Computed values

crystal & space group & measured & theory & remark & calculated band gap [eV] \\
\hline
orthorhombic MgZn2Te3 & Imm2, no. 44 & - & HSE06 & - & 2.56 \\
Ga2AlAsTe3 & Cm & - & r²SCAN & - & 0.40 \\
Ba2Cu(AsO4)2 & C2/m & - & HSE06 & - & 4.21 \\
cubic Ga3AlP4 & P-43m, no. 215 & - & HSE06 & - & 2.28 \\
orthorhombic Y3AlO6 & Cmc2_1, no. 36 & - & HSE06 & - & 6.10 \\
orthorhombic NaMnO2 & Pmmn, no. 59 & - & r2SCAN+U & - & 2.02 \\
Si3As4 & P-43m & - & DD-r2SCANH with spin-orbit coupling & - & 0.97 \\
rhombohedral perovskite PrAlO3 & - & - & HSE06 & 4f levels left out & 5.47 \\
tetragonal Cu2CdO4 & I4_1/a, no. 88 & - & HSE06 & - & 1.76 \\
Ba4Ta2O9 & P63/m & - & HSE06 & - & 5.60 \\
Gd2S3-type Y2O3 & - & Y2O3 (Ia-3): band gap = 5.6 eV (approximate) & DD-r2SCANH with spin-orbit coupling & - & 5.18 \\
triclinic Na2PbP2O7 & P-1, no. 2 & - & HSE06+D3 & - & 5.64 \\